DFT results

compound  symmetry  functional  result  expt.
BeN3Ti2  P63mc  r2SCAN+rVV10  mass per unit volume 4.49 g cm⁻³; crystal binding energy relative to isolated atoms 6.33 eV atom⁻¹; total DOS at the Fermi energy 0.24 per eV per atom  -
AgAlO2  Pna21  r²SCAN  mass per unit volume 5.44 g cm⁻³; E_hull (compound itself excluded from the hull) 83 meV/atom; crystal binding energy relative to isolated atoms 5.14 eV atom⁻¹  -
MoP3  P21/m  r²SCAN  mass per unit volume 4.75 g cm⁻³; crystal binding energy relative to isolated atoms 4.26 eV atom⁻¹; total DOS at the Fermi energy 0.337 per eV per atom  -
CaSr3  Pm-3m  r²SCAN  mass per unit volume 2.36 g cm⁻³; crystal binding energy relative to isolated atoms 1.85 eV atom⁻¹; total DOS at the Fermi energy 0.81 per eV per atom  -
HgPSSe2  P-1  r2SCAN+rVV10  mass per unit volume 5.46 g cm⁻³; E_hull (compound itself excluded from the hull) -6 meV/atom; crystal binding energy relative to isolated atoms 2.77 eV atom⁻¹  -
BBe3Mn2  P63/mmc  r²SCAN  mass per unit volume 4.90 g cm⁻³; E_hull (compound itself excluded from the hull) 51 meV/atom; crystal binding energy relative to isolated atoms 4.25 eV atom⁻¹; total DOS at the Fermi energy 0.33 per eV per atom  -
Na2O7P2Pd  P-1  r2SCAN+rVV10  mass per unit volume 3.23 g cm⁻³; E_hull (compound itself excluded from the hull) 74 meV/atom; crystal binding energy relative to isolated atoms 4.88 eV atom⁻¹  -
tin(II) bromide iodide  Imma  r2SCAN+rVV10  mass per unit volume 4.70 g cm⁻³; E_hull (compound itself excluded from the hull) 68 meV/atom; crystal binding energy relative to isolated atoms 2.75 eV atom⁻¹  -
K3Na3(NO2)Br5  Cm  r²SCAN  mass per unit volume 2.82 g cm⁻³; E_hull (compound itself excluded from the hull) 36 meV/atom; crystal binding energy relative to isolated atoms 3.24 eV atom⁻¹  -
GaHLa  Cmcm  r²SCAN  mass per unit volume 6.02 g cm⁻³; E_hull (compound itself excluded from the hull) 35 meV/atom; total DOS at the Fermi energy 0.44 per eV per atom  -
As4S4Se  C2/c  r2SCAN+rVV10  mass per unit volume 3.57 g cm⁻³; E_hull (compound itself excluded from the hull) 42 meV/atom  -
CdP4Zr5  P-3m1  r²SCAN  mass per unit volume 5.85 g cm⁻³; E_hull (compound itself excluded from the hull) 108 meV/atom; crystal binding energy relative to isolated atoms 5.52 eV atom⁻¹; total DOS at the Fermi energy 0.72 per eV per atom  -
Ac7Cs4Na3O14  R3m  r²SCAN  mass per unit volume 6.98 g cm⁻³; E_hull (compound itself excluded from the hull) 34 meV/atom; crystal binding energy relative to isolated atoms 5.24 eV atom⁻¹  -
Na2Be(N3)N  P21/c  r²SCAN  mass per unit volume 1.90 g cm⁻³; E_hull (compound itself excluded from the hull) 84 meV/atom; crystal binding energy relative to isolated atoms 3.90 eV atom⁻¹  -
defect chalcopyrite cadmium aluminum selenide  I-4  r²SCAN  mass per unit volume 4.39 g cm⁻³; E_hull (compound itself excluded from the hull) -24 meV/atom; crystal binding energy relative to isolated atoms 3.60 eV atom⁻¹  density 4.54 g/cm³ (defect chalcopyrite)
LiTi3In2  P2/m  r²SCAN  mass per unit volume 5.68 g cm⁻³; crystal binding energy relative to isolated atoms 3.61 eV atom⁻¹; total DOS at the Fermi energy 0.775 per eV per atom  -
BaBiCl  I4/mmm  r2SCAN+rVV10  mass per unit volume 6.42 g cm⁻³; crystal binding energy relative to isolated atoms 3.94 eV atom⁻¹; total DOS at the Fermi energy 0.074 per eV per atom  -
As2BaK2Mg  Pmc21  r²SCAN  mass per unit volume 3.52 g cm⁻³; E_hull (compound itself excluded from the hull) 36 meV/atom; crystal binding energy relative to isolated atoms 2.75 eV atom⁻¹  -
PdSeSi  P213  DFT-LDA  mass per unit volume 6.96 g cm⁻³  -
Cs2NaSbSe4  I-42m  r2SCAN+rVV10  mass per unit volume 4.38 g cm⁻³; E_hull (compound itself excluded from the hull) 12 meV/atom; crystal binding energy relative to isolated atoms 3.04 eV atom⁻¹  -
disodium peroxide  P42/mnm  r2SCAN+rVV10  mass per unit volume 2.07 g cm⁻³; E_hull (compound itself excluded from the hull) 91 meV/atom; crystal binding energy relative to isolated atoms 3.13 eV atom⁻¹  Na2O2 (P-62m): density 2.61 g/cm³
LiSSi7  P-3m1  r2SCAN+rVV10  mass per unit volume 2.24 g cm⁻³; E_hull (compound itself excluded from the hull) 34 meV/atom; crystal binding energy relative to isolated atoms 4.57 eV atom⁻¹  -
LuN2Ta  P63/mmc  r²SCAN  mass per unit volume 13.80 g cm⁻³; E_hull (compound itself excluded from the hull) -13 meV/atom; crystal binding energy relative to isolated atoms 7.19 eV atom⁻¹  -
CaLa2B10O19  C2  r²SCAN  mass per unit volume 3.66 g cm⁻³; E_hull (compound itself excluded from the hull) -12 meV/atom; crystal binding energy relative to isolated atoms 6.86 eV atom⁻¹  density 3.665 g/cm³ (single crystal)